Computed values

r²SCAN gives B1 Be2 F2 K1 O3 [R-3c, no. 167] ([11-20], [0001] shear strain component = +4.5%) a mean distance to the nearest neighbour of 1.585 Å, a shortest distance from B to its first shell of neighbours of 1.369 Å and a longest distance from B to its first shell of neighbours of 1.374 Å.

PBEsol predicts that Co1 Os1 Zr2 [R-3m, no. 166] ((110)-plane biaxial strain: +3%, cell clamped out of plane) (remark: not the ground state) has a mean distance to the nearest neighbour of 2.798 Å, a shortest distance from Os to its first shell of neighbours of 2.807 Å and a longest distance from Os to its first shell of neighbours of 2.858 Å.

r²SCAN predicts that AlAgF6 [R-3] (-3% uniaxial strain along [0001], other dimensions held) has a mean distance to the nearest neighbour of 1.836 Å, a shortest distance from F to its first shell of neighbours of 1.801 Å and a longest distance from F to its first shell of neighbours of 1.801 Å.

HSE06 gives Al4 Ga1 N5 [I4/m, no. 87] (uniaxial strain ∥ [100]: -4.5%, transverse dimensions constant) a mean distance to the nearest neighbour of 1.944 Å, a shortest distance from Al to its first shell of neighbours of 1.925 Å and a longest distance from Al to its first shell of neighbours of 2.034 Å.

r²SCAN predicts that Al1 Cu1 Ni1 Ti1 [P-3m1, no. 164] (constrained to the HfNiCuAl lattice) has a mean distance to the nearest neighbour of 2.491 Å and a mean distance from the Ti site to its 14 nearest neighbours of 2.873 Å.

r²SCAN predicts that Co1 Hf5 [Cmmm, no. 65] (constrained to the Nb5Co lattice) has a mean distance to the nearest neighbour of 2.669 Å and a mean distance from the Hf site to its 14 nearest neighbours of 2.996 Å.

r²SCAN gives Cr1 Pt7 [I4/mmm, no. 139] (uniaxial strain ∥ [001]: +3%, transverse dimensions constant) a mean distance to the nearest neighbour of 2.771 Å, a shortest distance from Cr to its first shell of neighbours of 2.771 Å and a longest distance from Cr to its first shell of neighbours of 2.771 Å.

PBEsol gives Co2 Cu1 Pt1 [P4mm, no. 99] (constrained to the Co2NiCu lattice) a mean distance to the nearest neighbour of 2.381 Å and a mean distance from the Pt site to its 12 nearest neighbours of 2.533 Å.

HSE06 predicts that Ba2 La1 O6 Ta1 [R-3, no. 148] ((11-20)-plane biaxial strain: -1.5%, cell clamped out of plane) has a mean distance to the nearest neighbour of 2.157 Å.

r²SCAN predicts that Mg4Pd3In [P4/mmm] (+2.4% uniaxial strain along [001], other dimensions held) has a mean distance to the nearest neighbour of 2.791 Å, a shortest distance from Mg to its first shell of neighbours of 2.742 Å and a longest distance from Mg to its first shell of neighbours of 3.168 Å.

r2SCAN+D3(BJ) predicts that Al3 Ga5 Se5 Te3 [P3m1, no. 156] ([11-20], [1-100] shear strain component = +2.4%) has a mean distance to the nearest neighbour of 2.489 Å, a shortest distance from Ga to its first shell of neighbours of 2.414 Å and a longest distance from Ga to its first shell of neighbours of 2.616 Å.

PBEsol predicts that Ni5Cu2Au2 [Immm] (+2% biaxial strain in the (001) plane, other dimensions held) has a mean distance to the nearest neighbour of 2.501 Å, a shortest distance from Ni to its first shell of neighbours of 2.467 Å and a longest distance from Ni to its first shell of neighbours of 2.702 Å.